Computed values

## Co(CO)₂(NO) adsorbed on the Co(0001) surface
rev-vdW-DF2 results
remark: some starts fell apart, so it may be short-lived
nearest-neighbour distance from adsorbate Co to surface Co: 2.38 Å
shortest C–Co bond length between adsorbate and surface: 1.84 Å
maximum Co–C bond distance in the adsorbate: 1.96 Å
d(C–O) in the adsorbate: 1.18 Å
d(Co–N) in the adsorbate: 1.64 Å
d(N–O) in the adsorbate: 1.16 Å

## Co(CO)₄ adsorbed on the mixed cobalt/silicon-terminated (100) face of CoSi already carrying 20.5 cobalt adatoms per square nanometer, 1.17 nm² cell
rev-vdW-DF2 results
remark: an adsorbed state may be short-lived; it may split as it lands
nearest-neighbour distance from adsorbate Co to surface Co: 2.41 Å
shortest C–Co bond length between adsorbate and surface: 1.83 Å
shortest O–Co bond length between adsorbate and surface: 1.95 Å
maximum Co–C bond distance in the adsorbate: 1.98 Å
maximum C–O bond distance in the adsorbate: 1.30 Å

## Co(NO)* on Al/Co-terminated CoAl(110)
rev-vdW-DF2 results
nearest-neighbour distance from adsorbate Co to surface Co: 2.24 Å
shortest Co–Al bond length between adsorbate and surface: 2.55 Å
d(Co–N) in the adsorbate: 1.64 Å
d(N–O) in the adsorbate: 1.17 Å